At the r2SCAN-L level, orthorhombic Sc₂NiBi (Amm2, No. 38) shows a density of states within about 0.2 eV of the Fermi energy of 0.563 states/eV per atom and an average electron speed at the Fermi level of 2.894 10⁵ m/s.
According to DFT-PBEsol, orthorhombic YRu₂RhB₂ (Cmmm, No. 65) has an electrical resistivity at 300 K of 35.3 uOhm cm.
At the DFT-r2SCAN level, PdNiAuIn (P-1) (remark: doubtful: the average over energy may be far from the value at the Fermi level itself, and can even change the other way) shows a density of states within about 0.4 eV of the Fermi energy of 0.406 states/eV per atom.
According to optB88-vdW+U, HgZn3S3Se (P3m1) has a hole eff. mass (directional harmonic avg.) of 0.416 m_0.